## TiVO4 [Cmmm], (1 0 0) surface, film thickness 6.4 Å
GGA-PBE results
magnetization M: 0.17 Bohr magnetons per atom

## In2Ga2Te2SeS [Cm]
r²SCAN+D3(BJ) results
mean interatomic distance between indium and its 4 nearest neighbouring atoms: 2.687 angstrom
mean interatomic distance between gallium and its 4 nearest neighbouring atoms: 2.561 angstrom

## anatase-type SnO2 [I41/amd], As_O, 1 out of 20
HSEsol results
theoretical energy gap between occupied and unoccupied states: 1.085 eV
net spin magnetic moment per cell: 1 Bohr magnetons
largest on-site spin moment: 0.431 Bohr magnetons

## Cd2TiSnO6 [R3], In_Cd (site 1 of 2), 1 out of 8
SCAN results
theoretical widest band gap in the vicinity of the Fermi level: 2.540 eV
theoretical energy gap between occupied and unoccupied states: 0.000 eV

## wurtzite CdS [P63mc], (10-10) surface, 14.6 Å film
GGA-PBE results
theoretical energy band gap: 1.33 eV
experiment: bulk CdS (P63mc): band gap = 2.42 eV (bulk)

## WSeTe [Cm], neutral Te vacancy (site 2 of 4), 24-atom cell
HSE results
theoretical widest band gap in the vicinity of the Fermi level: 0.664 eV
theoretical energy gap between occupied and unoccupied states: 0.664 eV

## GeS2 [P42/nmc]
r²SCAN+D3(BJ)-ATM results
εs: 8.4

## HfZrN2 [P4/mmm]
GGA-PBE results
formation enthalpy: -1.75 eV per atom

## CoPd3Si8 [Pmmm]
SevenNet-0 (machine-learned potential) results
cell volume per atom: 15.5 A^3/atom

## NbWS4 [Cm], sheet, 1 layer
PBE+D3(BJ) results
cleavage energy: 0.59 J/m2

## TaCo3 [R-3m], (0001) surface, film thickness 4.1 Å
GGA-PBEsol results
work function: 5.03 eV

## ZrTi2N3 [I4/mmm], Mo_Ti, 1 out of 10
r²SCAN results
D(E) averaged from about 0.4 eV below to about 0.4 eV above EF: 0.380 states/eV per atom